At the SevenNet-0 (machine-learned potential) level, Ba4In2AlGaO10 (Imm2, orthorhombic) shows a bulk modulus B of 97 GPa.